Calculated properties

rev-vdW-DF2//r2SCAN+rVV10 run on clean TiN(100), reaction MoCl5 → MoCl4* + Cl* at a full inhibitor layer of methanesulfonic acid (bound by MeSO3H → CH3SO3* + ½ H2; 5.6 per nm²), in-plane cell area 1.78 nm² (remark: not checked against measurements; from a constrained structure, not a true saddle; the adsorbed precursor is ionized, so this holds only at about one per cell) finished: activation barrier relative to the adsorbed state = 4.54 eV
optB88-vdW//r2SCAN+rVV10 run on amorphous HfO2 with 6.7 OH per nm², reaction Si(nPr)Cl3 → Si(nPr)Cl2* + Cl* (Si(nPr)Cl3 = trichloro(propyl)silane), 1.19 nm² cell (remark: r2SCAN+rVV10 missed its lab check on barriers; a lower path may exist; includes a rearrangement of the surface; one patch of a glass that a learned potential made; other bonds change too) finished: activation barrier relative to the adsorbed state = 0.41 eV
rev-vdW-DF2//r2SCAN+rVV10 run on (101)-oriented α-cristobalite SiO₂ capped with 4.9 NH₂ per nm² of surface, reaction Ru(tmm)(CO)3 → Ru(tmm)(CO)2* + CO (Ru(tmm)(CO)3 = tricarbonyl(trimethylenemethane)ruthenium), in-plane cell area 1.63 nm² (remark: r2SCAN+rVV10 missed its lab check on barriers; a lower path may exist; the slab has a lower form; the surface is metastable, as it has a lower form) finished: activation barrier relative to the adsorbed state = 1.57 eV, E_TS relative to the separated reactants = 1.10 eV